Calculated properties

Calculations on the reaction H2(g) + Cl* → H* + HCl(g) (exchange with a surface group; the molecule's H atom bonds to the surface group's Cl atom, and the rest of the molecule stays on the surface) at a surface In atom on otherwise clean InP(110) surface (H* on an P next to the site, 1.47 nm² cell) with r²SCAN+rVV10 (remark: the saddle covers only part of the step) yield a R(H-Cl) in the transition-state geometry, new bond of 2.95 angstrom, a TS bond length of the H–H bond that is cleaved of 0.74 angstrom, a transition-state interatomic distance of the In–Cl bond broken in the reaction of 2.68 angstrom and a lower-bound estimate of the transition structure's imaginary frequency of 43 cm^-1.